SnDySbO$_{6}$ in #149 was studied in HSE06 hybrid DFT (remark: 4f levels left out), where its calculated least direct gap equals 5.17 eV and its calculated band gap with spin-orbit coupling equals 5.00 eV.
Sc3OsC4 in Immm was studied in r2SCAN meta-GGA, where its spin polarisation of the current, negative for the minority spin equals 0.00 %, its lowest plasma frequency of any direction equals 1.93 eV, its highest plasma frequency of any direction equals 5.11 eV, its resistivity times mean free path equals 18.3 10⁻¹⁶ Ω m², its resistivity times mean free path, along the best axis equals 8.9 10⁻¹⁶ Ω m² and its resistivity times mean free path, along the worst axis equals 56.5 10⁻¹⁶ Ω m².
Mo$_{3}$As$_{2}$O$_{12}$ in #14 was studied in HSE06, of the electrons alone, at long wavelengths, where its birefringence equals 0.136 and its refractive index equals 1.844.
Within HSE06 hybrid DFT, ilmenite NaSbO3 in R-3 is found to have a calculated least direct gap of 4.86 eV. When NaSbO3 (R-3) is measured, the band gap is 3.6 eV (ilmenite).